DFT results

r2SCAN run on Mg4Sn3GeAs8 (P1), +2% uniaxial strain along [001], other dimensions held finished: hole mass (harmonic mean over directions) = 0.233 m_e, energy relative to the unstrained cell = 2.838 meV/atom, uniaxial stress, positive in tension = 1.720 GPa
rSCAN run on KBaP (F4̄3m), (110) biaxial strain, ε = +1.2% (remark: doubtful) finished: hole mass (harmonic mean over directions) = 1.381 m_e
PBEsol run on scheelite SrWO₄ (I4₁/a), +4.5% shear deformation between [001] and [100] (remark: doubtful) finished: hole mass (harmonic mean over directions) = 2.410 m_e
PBEsol run on Pb₅HgS₆ (C2/m) (remark: doubtful) finished: hole mass (harmonic mean over directions) = 0.313 m_e
r2SCAN+rVV10 run on Sn2SeTe (Cm), +0.5% uniaxial strain along [100] finished: hole mass (harmonic mean over directions) = 0.169 m_e, energy relative to the unstrained cell = 0.107 meV/atom, uniaxial stress, positive in tension = 0.259 GPa
r2SCAN+D4 run on kyanite (Al₂SiO₅) (P1̄), -1.6% axial strain in the [100] direction finished: hole mass (harmonic mean over directions) = 2.507 m_e
r2SCAN+D3(BJ) run on LiLu2NbO6 (P21/c), on the lattice of LiLa2NbO6 (remark: doubtful) finished: hole mass (harmonic mean over directions) = 3.303 m_e
PBEsol+U run on HfO₂ (Pa3̄), at the lattice parameters of PtO₂ (remark: doubtful) finished: hole mass (harmonic mean over directions) = 0.941 m_e